Relaxed structures from a DFT study of interstitial O near the interface of amorphous HfO2 on monolayer WSe2

They can include metastable forms and reference structures, such as a clean host or a free molecule. Learned potentials proposed many of the starting structures, and made any amorphous part.

A periodic cell (H16Hf100O209Se64W32, charge -2), relaxed in HSE06+D3(BJ):
421
Lattice="13.1978 11.4296 0 -13.1978 11.4296 0 0 0 20.1295" pbc="T T T"
Se -4.588 6.382 1.542
Se 5.269 6.364 1.548
Se -6.239 14.926 1.528
Se -4.567 17.813 1.547
Se -2.909 3.49 1.556
Se 0.352 3.493 1.567
Se 3.622 3.47 1.577
Se -1.282 6.366 1.559
Se 1.985 6.378 1.578
Se -9.584 9.243 1.602
Se -6.228 9.243 1.563
Se -2.918 9.238 1.578
Se 0.356 9.235 1.598
Se 6.984 9.245 1.577
Se 10.287 9.228 1.584
Se 3.616 9.268 1.609
Se -11.218 12.062 1.596
Se -7.909 12.099 1.575
Se -4.56 12.082 1.551
Se -1.268 12.091 1.614
Se 1.988 12.073 1.641
Se 5.288 12.101 1.624
Se 8.629 12.072 1.562
Se 11.919 12.07 1.586
Se -2.897 14.926 1.571
Se 0.364 14.929 1.618
Se 3.624 14.906 1.636
Se 6.943 14.923 1.556
Se -1.255 17.776 1.606
Se 1.997 17.786 1.626
Se 5.254 17.779 1.58
Se 0.36 20.64 1.598
W -1.29 2.548 3.234
W 1.988 2.539 3.241
W -6.238 5.414 3.184
W -2.935 5.407 3.192
W 0.339 5.403 3.216
W 3.622 5.39 3.196
W -7.9 8.29 3.192
W -4.582 8.283 3.202
W -1.291 8.26 3.232
W 1.999 8.273 3.25
W 5.295 8.29 3.187
W 8.622 8.277 3.215
W -9.55 11.135 3.24
W -6.228 11.15 3.2
W -2.936 11.135 3.237
W 6.978 11.143 3.228
W 10.267 11.13 3.238
W -7.891 14.002 3.211
W -4.58 13.989 3.194
W 8.623 13.986 3.197
W -6.236 16.838 3.163
W -2.932 16.835 3.214
W -1.285 19.687 3.248
W 0.35 11.118 3.288
W 3.648 11.133 3.286
W -1.292 13.985 3.268
W 1.989 13.968 3.294
W 5.311 14.005 3.259
W 0.354 16.832 3.275
W 3.634 16.827 3.261
W 2.003 19.7 3.262
W 0.352 22.544 3.261
Se -4.589 6.365 4.831
Se 5.292 6.353 4.772
Se -6.242 9.238 4.846
Se -6.222 14.955 4.832
Se 7.005 14.962 4.847
Se -4.605 17.783 4.836
Se 5.32 17.813 4.826
Se -2.946 3.518 4.864
Se 0.345 3.514 4.886
Se 3.646 3.501 4.871
Se -1.307 6.349 4.876
Se 1.984 6.343 4.859
Se -9.521 9.228 4.884
Se -2.947 9.219 4.881
Se 0.346 9.195 4.917
Se 3.67 9.199 4.902
Se 6.956 9.218 4.856
Se 10.257 9.22 4.892
Se -11.192 12.072 4.909
Se -7.873 12.103 4.866
Se -4.597 12.099 4.87
Se -1.311 12.079 4.924
Se 5.345 12.1 4.912
Se 8.622 12.099 4.88
Se 11.904 12.083 4.905
Se -2.967 14.946 4.882
Se 0.339 14.939 4.937
Se 3.647 14.932 4.922
Se -1.313 17.786 4.91
Se 1.995 17.798 4.914
Se 0.353 20.641 4.918
Se 1.998 12.062 4.951
H 5.584 6.941 6.91
H -7.305 6.658 7.051
H 2.622 5.755 7.243
O 5.484 14.849 7.286
H 2.801 16.914 7.323
H -4.721 18.455 7.34
H -4.655 7.057 7.369
O -7.72 14.863 7.359
H -12.889 11.663 7.615
H 0.344 11.83 7.566
O 3.57 17.416 7.612
O 3.374 6.173 7.672
O 5.982 6.589 7.71
O 0.081 10.909 7.722
O 0.922 2.095 7.777
O 0.926 13.504 7.786
O -2.274 13.991 7.833
O 0.063 22.17 7.758
O -2.206 2.535 7.881
O -7.051 6.318 7.916
O -9.952 9.278 7.909
O 8.431 7.724 8
O -4.775 7.751 8.024
Hf 5.973 13.154 8.147
O 2.719 9.476 8.22
O -9.142 12.428 8.304
O 4.016 12.411 8.301
O -0.082 16.439 8.39
O -0.101 5.093 8.53
O 7.973 12.803 8.482
Hf -7.3 13.28 8.505
O 1.105 19.11 8.511
Hf -0.487 3.206 8.649
Hf 4.992 4.9 8.615
O 0.967 7.749 8.556
O -5.267 12.92 8.649
Hf -0.541 14.579 8.627
O -7.088 11.004 8.65
Hf 5.001 16.139 8.729
Hf 3.094 19.009 8.92
O -1.28 19.954 8.884
O -1.302 8.716 8.966
O 6.038 11.135 8.98
O 3.2 3.786 9.148
O -2.521 6.451 9.088
Hf 2.899 7.597 9.125
Hf 0.595 9.723 9.143
Hf -10.798 13.32 9.065
Hf 2.381 13.357 9.101
O 3.177 15.232 9.12
O -2.523 17.692 9.056
Hf -9.002 10.454 9.164
Hf 0.544 21.016 9.243
Hf 6.712 7.74 9.341
O 4.866 8.605 9.292
Hf 4.016 10.546 9.311
Hf -3.215 8.322 9.379
O -8.087 8.475 9.437
Hf -3.312 13.452 9.359
Hf 9.972 13.498 9.439
Hf -3.175 19.545 9.37
Hf -6.328 7.485 9.527
Hf -0.409 18.043 9.518
Hf -0.488 6.746 9.608
O -11.064 11.304 9.613
O -3.43 11.229 9.72
O 5.814 14.338 9.735
O -4.402 15.183 9.729
O 8.781 15.218 9.653
O 9.911 11.332 9.819
O -7.38 14.894 9.808
O -5.119 9.203 9.919
O 8.201 9.222 9.859
Hf 7.859 11.265 9.902
O 2.068 11.46 9.868
O 6.432 5.917 9.973
Hf -5.545 11.255 9.959
O 0.895 2.97 10.235
O 3.976 6.048 10.194
O -1.453 12.788 10.176
O 0.863 14.392 10.234
O 6.436 16.916 10.205
O 3.98 17.452 10.223
O -1.382 1.399 10.329
O -1.882 3.681 10.358
O -1.806 15.12 10.365
O 2.378 20.383 10.384
Hf -3.26 5.218 10.646
O 1.598 6.318 10.6
O 2.214 9.094 10.642
O -7.144 12.671 10.597
Hf -3.235 16.575 10.722
O 1.483 17.59 10.662
O -4.397 7.045 10.777
Hf 2.416 4.489 10.939
O -4.212 18.46 10.914
O -0.032 22.125 10.934
O -0.204 10.633 10.978
Hf 2.388 15.805 11.016
O 8.355 12.936 11.113
O -10.063 13.232 11.091
O 3.207 13.59 11.132
Hf -5.873 14.523 11.079
Hf 7.293 14.799 11.051
O -0.024 19.586 11.069
O -0.093 8.066 11.24
O -2.638 20.477 11.203
O -2.725 9.011 11.293
O -8.91 10.657 11.303
Hf -2.113 11.202 11.311
O -4.656 12.793 11.309
O -1.618 6.095 11.448
O 4.326 10.803 11.355
Hf 11.252 11.123 11.412
O -1.508 17.556 11.36
O 6.397 7.984 11.496
O -6.781 7.813 11.667
O 7.124 10.544 11.7
Hf -11.259 11.25 11.688
Hf -0.487 2.674 11.828
Hf 5.317 6.122 11.774
O -6.056 10.439 11.805
Hf -0.518 14.146 11.816
Hf 1.626 11.021 11.892
Hf 5.186 17.513 11.899
Hf 1.773 19.215 11.963
Hf -4.745 8.76 12.146
Hf 8.528 8.784 12.077
O -4.335 4.367 12.157
Hf 1.728 7.792 12.169
O -4.148 15.52 12.223
O 3.884 4.67 12.301
Hf -8.525 12.732 12.29
O -6.618 16.07 12.306
O 0.935 4.284 12.363
Hf 4.385 12.733 12.439
O 6.285 13.387 12.353
O 3.771 16.113 12.429
O 3.829 7.873 12.45
O 0.96 15.62 12.457
O 6.356 15.93 12.546
O 3.822 19.217 12.452
Hf -7.916 9.365 12.592
Hf 5.317 9.404 12.595
O -1.927 12.78 12.632
Hf -1.427 19.125 12.609
O 0.876 1.314 12.652
Hf -1.49 7.677 12.722
O 0.746 12.702 12.72
O 11.353 12.682 12.792
O 9.409 10.693 12.915
O -6.655 13.652 12.876
O -3.75 10.645 12.998
O 1.555 21.073 12.958
Hf 7.655 11.981 13.141
O 1.371 9.505 13.21
Hf -5.434 11.969 13.226
O -1.392 3.726 13.336
O -10.05 11.71 13.278
O 2.936 11.626 13.362
O -1.301 15.19 13.389
O 0.528 18.619 13.486
O -3.353 19.533 13.532
O -1.205 21.069 13.482
O 0.455 7.06 13.585
O -3.449 8.068 13.61
O -7.518 11.318 13.566
O 5.621 11.312 13.622
O 7.22 8.91 13.682
O -6.067 8.931 13.796
O 8.594 13.699 13.808
O 5.33 6.354 13.938
O -1.205 9.428 13.859
O -9.353 13.988 13.886
Hf -5.293 15.519 13.892
O 3.693 13.912 14.024
Hf 7.851 15.654 13.955
Hf 0.037 5.055 14.098
O -4.465 13.566 14.118
O -5.098 17.571 14.1
O -1.639 17.676 14.135
O 5.169 17.731 14.096
O -5.232 6.214 14.178
O -1.765 6.209 14.204
Hf 0.159 16.527 14.198
Hf -2.635 2.411 14.265
Hf -2.51 13.83 14.274
Hf 4.346 4.436 14.369
Hf -11.13 13.086 14.375
O 2.781 5.683 14.521
Hf 1.873 12.977 14.506
Hf 4.255 15.796 14.467
O -8.469 9.04 14.611
O 4.886 9.022 14.611
O 2.604 17.012 14.622
Hf 0.536 21.096 14.712
O 0.766 3.159 14.8
Hf 10.362 10.012 14.772
Hf -2.892 9.967 14.864
O 0.723 14.593 14.932
Hf 6.749 7.47 15.011
Hf -6.615 7.525 15.109
O 7.681 11.391 15.125
O -2.44 11.957 15.12
O 6.221 15.282 15.082
O -6.923 15.457 15.081
O -3.573 4.261 15.178
Hf -3.456 6.49 15.223
Hf 3.608 7.36 15.206
Hf 0.401 9.344 15.198
O -5.481 11.346 15.187
O -3.527 15.681 15.161
Hf -3.349 17.886 15.152
Hf 3.402 18.742 15.238
O -11.764 11.343 15.324
O 10.227 12.083 15.29
Hf -7.558 10.749 15.523
O 1.208 11.272 15.493
Hf 5.654 10.748 15.57
O 1.848 19.975 15.725
O 2.267 8.714 15.781
O -1.069 21.831 15.828
O -2.886 19.763 15.948
O -1.662 2.588 16.096
O -0.029 5.149 16.111
O -2.974 8.281 16.076
O -1.67 14.037 16.165
O 5.301 7.059 16.335
O -1.199 10.102 16.329
O -0.069 16.639 16.252
O 2.356 2.117 16.44
O -8.108 7.139 16.403
O -5.145 18.339 16.427
O 4.241 4.024 16.507
O -5.291 6.936 16.483
O 2.322 13.507 16.524
O 0.059 7.813 16.648
O -6.624 9.358 16.636
O 6.681 9.38 16.615
O -7.128 12.583 16.644
O 4.226 15.451 16.578
O 6.09 12.583 16.675
Hf 0.271 3.214 16.846
O -9.157 11.094 16.787
O 4.05 11.092 16.837
Hf 8.37 12.182 16.931
O -5.086 14.308 16.933
O 8.148 14.26 16.895
O 3.062 6.606 17.025
O -3.612 10.657 16.958
Hf -4.959 12.221 17.012
Hf 0.228 14.674 16.972
Hf -7.005 14.865 17.036
O 9.751 10.562 17.091
Hf -1.743 11.986 17.093
Hf 11.452 11.959 17.084
Hf 6.205 14.78 17.064
O -2.978 17.234 17.105
O 2.851 18.065 17.062
O -3.122 5.824 17.187
O -0.489 19.374 17.21
Hf -3.075 3.718 17.302
Hf -11.211 11.604 17.349
Hf -3.121 15.133 17.263
Hf 1.955 11.574 17.441
O 0.139 1.172 17.524
O 0.102 12.607 17.65
Hf -0.704 6.191 17.821
Hf 1.814 7.993 17.813
Hf -2.619 9.003 17.93
O -3.248 13.059 17.915
Hf 1.54 19.422 17.852
Hf -2.357 20.237 17.861
O 10.029 13.083 17.973
O -6.675 16.574 18.021
O 6.439 16.563 18.007
Hf 3.228 3.153 18.056
O -1.265 4.156 18.117
Hf 3.215 14.533 18.121
Hf -0.879 17.498 18.116
Hf 4.822 6.455 18.169
O -1.329 15.463 18.248
Hf 4.654 17.892 18.204
O 1.427 3.766 18.337
Hf -5.089 6.376 18.322
O 1.449 9.917 18.301
Hf -4.935 17.889 18.306
O 1.413 21.4 18.255
Hf 5.1 11.934 18.436
Hf -8.129 11.958 18.406
O 7.381 11.456 18.527
O 1.42 15.159 18.451
O 8.864 8.423 18.616
Hf -6.283 9.377 18.595
Hf 7.072 9.418 18.552
O 11.847 10.477 18.62
O -5.916 11.435 18.575
O -7.968 14.028 18.633
O -4.431 8.388 18.705
O 5.234 14.01 18.677
O -1.767 7.539 18.818
O -1.725 10.67 18.849
O 3.142 12.547 18.826
O -10.081 12.58 18.753
H -0.391 21.78 18.75
O 0.883 6.605 18.858
O -6.832 7.445 18.929
O 6.51 7.471 18.898
O 3.72 8.051 18.934
O 3.525 19.47 18.948
O -4.239 4.524 18.966
O -4.177 16.006 18.952
O 0.802 18.012 19.01
O 3.659 4.995 19.119
O -2.154 18.672 19.08
H 2.752 5.337 19.214
H -9.208 8.875 19.181
H 4.203 8.882 19.174
O -8.034 10.117 19.191
O 5.287 10.116 19.218
H -0.833 10.529 19.184
O 3.581 16.408 19.165
H 2.658 16.705 19.273
H -4.773 15.446 19.456
H 8.433 15.359 19.509
